First-principles data

DFT (PBEsol) gives Fe₃MnHf₂ (R3̄m) a calculated bandgap of 0.00 eV.